Simulation summary

Within r2SCAN, monoclinic Cu₂O₆RbSc₃ (No. 12) is found to have a median energy of optical transitions of 7.016 eV. trigonal AgH₆K₂Rh (No. 164) was studied in evGW0@r²SCAN, where its calculated direct band gap equals 4.394 eV.